First-principles data

Crystal & Space group & Functional & Result \\
\hline
Pd$_4$PtTa$_2$ & No. 12 & r2SCAN & electric field gradient (EFG) V$_{zz}$ at tantalum nuclei 2.03 ×10²¹ V/m²; electric field gradient (EFG) V$_{zz}$ at platinum nuclei -22.7 ×10²¹ V/m²; EFG asymmetry (Pt) 0.07 \\
BInIr$_2$Ni & No. 123 & r2SCAN & electric field gradient (EFG) V$_{zz}$ at iridium nuclei -20.4 ×10²¹ V/m²; EFG asymmetry (Ir) 0.26 \\
AuBaGaSr & No. 38 & r2SCAN & electric field gradient (EFG) V$_{zz}$ at gold nuclei -29.5 ×10²¹ V/m²; EFG asymmetry (Au) 0.67; absolute value of eQV_zz/h at the gold nucleus 390 MHz; maximum gold nuclear quadrupole resonance (NQR) frequency 209 MHz \\
Al$_2$Fe$_2$IrRhZr$_2$ & No. 115 & r2SCAN & electric field gradient (EFG) V$_{zz}$ at iridium nuclei -0.75 ×10²¹ V/m²; EFG asymmetry (Ir) 0.00; absolute value of eQV_zz/h at the iridium nucleus 14.7 MHz; maximum iridium nuclear quadrupole resonance (NQR) frequency 7.37 MHz \\
Au2O3 & Fdd2 & r2SCAN & electric field gradient (EFG) V$_{zz}$ at gold nuclei 3.67 ×10²¹ V/m²; EFG asymmetry (Au) 0.39; absolute value of eQV_zz/h at the gold nucleus 48.6 MHz; maximum gold nuclear quadrupole resonance (NQR) frequency 24.9 MHz \\
Mg5PdAu2 & Pbam & r2SCAN & electric field gradient (EFG) V$_{zz}$ at gold nuclei 8.05 ×10²¹ V/m²; EFG asymmetry (Au) 0.45 \\
BaIrMgZn$_2$ & No. 123 & r2SCAN & electric field gradient (EFG) V$_{zz}$ at iridium nuclei 13.2 ×10²¹ V/m²; EFG asymmetry (Ir) 0.00; absolute value of eQV_zz/h at the iridium nucleus 260 MHz; maximum iridium nuclear quadrupole resonance (NQR) frequency 130 MHz \\
Ir$_4$Si$_{10}$Y$_5$ & No. 127 & r2SCAN & electric field gradient (EFG) V$_{zz}$ at iridium nuclei -7.97 ×10²¹ V/m²; EFG asymmetry (Ir) 0.57; absolute value of eQV_zz/h at the iridium nucleus 157 MHz; maximum iridium nuclear quadrupole resonance (NQR) frequency 82.8 MHz \\
Ca$_2$Cu$_3$Ge$_4$Ir & No. 115 & r2SCAN & electric field gradient (EFG) V$_{zz}$ at iridium nuclei -7.70 ×10²¹ V/m²; EFG asymmetry (Ir) 0.00 \\
Y2RuPtAl4 & Amm2 & r2SCAN & electric field gradient (EFG) V$_{zz}$ at platinum nuclei 12.5 ×10²¹ V/m²; EFG asymmetry (Pt) 0.94 \\
Pt$_2$Ru$_3$ & No. 12 & r2SCAN & electric field gradient (EFG) V$_{zz}$ at platinum nuclei 0.71 ×10²¹ V/m²; EFG asymmetry (Pt) 0.36 \\
PtYb$_2$ & No. 62 & r2SCAN & electric field gradient (EFG) V$_{zz}$ at platinum nuclei -11.2 ×10²¹ V/m²; EFG asymmetry (Pt) 0.18 \\
Ir$_2$Sn$_2$Sr & No. 139 & r2SCAN & electric field gradient (EFG) V$_{zz}$ at iridium nuclei -0.95 ×10²¹ V/m²; EFG asymmetry (Ir) 0.00 \\
RbAuH2 & I4/mcm & r2SCAN & electric field gradient (EFG) V$_{zz}$ at gold nuclei -96.2 ×10²¹ V/m²; EFG asymmetry (Au) 0.05 \\
Co$_2$FePt & No. 139 & r2SCAN & electric field gradient (EFG) V$_{zz}$ at cobalt nuclei -0.99 ×10²¹ V/m²; absolute value of eQV_zz/h at the cobalt nucleus 10.1 MHz; maximum cobalt nuclear quadrupole resonance (NQR) frequency 2.16 MHz \\
LaPdAuSi2 & I-4m2 & r2SCAN & electric field gradient (EFG) V$_{zz}$ at lanthanum nuclei 0.38 ×10²¹ V/m²; absolute value of eQV_zz/h at the lanthanum nucleus 1.88 MHz; maximum lanthanum nuclear quadrupole resonance (NQR) frequency 0.404 MHz; electric field gradient (EFG) V$_{zz}$ at palladium nuclei -0.48 ×10²¹ V/m² \\
AuFe$_2$Pd$_9$ & No. 123 & r2SCAN & electric field gradient (EFG) V$_{zz}$ at gold nuclei 3.18 ×10²¹ V/m²; EFG asymmetry (Au) 0.00; absolute value of eQV_zz/h at the gold nucleus 42.1 MHz; maximum gold nuclear quadrupole resonance (NQR) frequency 21.0 MHz \\
IrMoV$_6$ & No. 38 & r2SCAN & electric field gradient (EFG) V$_{zz}$ at iridium nuclei 1.92 ×10²¹ V/m²; EFG asymmetry (Ir) 0.66 \\
AuCu$_5$Pd$_{12}$ & No. 12 & r2SCAN & electric field gradient (EFG) V$_{zz}$ at gold nuclei -4.63 ×10²¹ V/m²; EFG asymmetry (Au) 0.32; absolute value of eQV_zz/h at the gold nucleus 61.2 MHz; maximum gold nuclear quadrupole resonance (NQR) frequency 31.1 MHz \\
CaGe$_2$Pt & No. 63 & r2SCAN & electric field gradient (EFG) V$_{zz}$ at platinum nuclei -16.1 ×10²¹ V/m²; EFG asymmetry (Pt) 0.62 \\
Br$_3$IrLa$_6$Pt$_2$ & No. 12 & r²SCAN+rVV10 & electric field gradient (EFG) V$_{zz}$ at iridium nuclei -22.3 ×10²¹ V/m²; EFG asymmetry (Ir) 0.62; absolute value of eQV_zz/h at the iridium nucleus 439 MHz; maximum iridium nuclear quadrupole resonance (NQR) frequency 233 MHz \\
Tl2OsBr2Cl4 & C2/m & r²SCAN+rVV10 & electric field gradient (EFG) V$_{zz}$ at osmium nuclei 28.7 ×10²¹ V/m²; EFG asymmetry (Os) 0.25; absolute value of eQV_zz/h at the osmium nucleus 597 MHz; maximum osmium nuclear quadrupole resonance (NQR) frequency 302 MHz \\
Sr2PtSn & P21/m & r2SCAN & electric field gradient (EFG) V$_{zz}$ at platinum nuclei -43.6 ×10²¹ V/m²; EFG asymmetry (Pt) 0.16 \\
AgAuCl$_2$I$_2$ & No. 15 & r²SCAN+rVV10 & electric field gradient (EFG) V$_{zz}$ at gold nuclei -6.77 ×10²¹ V/m²; EFG asymmetry (Au) 0.16; absolute value of eQV_zz/h at the gold nucleus 89.5 MHz; maximum gold nuclear quadrupole resonance (NQR) frequency 45.0 MHz \\
LaIrPdGe2 & P4/nmm & r2SCAN & electric field gradient (EFG) V$_{zz}$ at iridium nuclei -0.02 ×10²¹ V/m² \\
Hf$_3$Mo$_2$Pt & No. 164 & r2SCAN & electric field gradient (EFG) V$_{zz}$ at platinum nuclei -1.11 ×10²¹ V/m²; EFG asymmetry (Pt) 0.00 \\
RbHg2PaBr6 & P21/c & r²SCAN+rVV10 & electric field gradient (EFG) V$_{zz}$ at mercury nuclei -2.45 ×10²¹ V/m²; EFG asymmetry (Hg) 0.70 \\
Au$_2$Pd$_6$Sc & No. 136 & r2SCAN & electric field gradient (EFG) V$_{zz}$ at gold nuclei -9.28 ×10²¹ V/m²; EFG asymmetry (Au) 0.11 \\
Ca$_2$InIr$_2$ & No. 15 & r2SCAN & electric field gradient (EFG) V$_{zz}$ at iridium nuclei -16.0 ×10²¹ V/m²; EFG asymmetry (Ir) 0.52 \\
Ge$_2$PtY & No. 63 & r2SCAN & electric field gradient (EFG) V$_{zz}$ at platinum nuclei -7.94 ×10²¹ V/m²; EFG asymmetry (Pt) 0.72 \\
CaIrGe2 & Cmcm & r2SCAN & electric field gradient (EFG) V$_{zz}$ at iridium nuclei 10.0 ×10²¹ V/m²; EFG asymmetry (Ir) 0.82 \\
Ba$_3$C$_3$IrN$_3$ & No. 176 & r2SCAN & electric field gradient (EFG) V$_{zz}$ at iridium nuclei 34.4 ×10²¹ V/m²; EFG asymmetry (Ir) 0.00 \\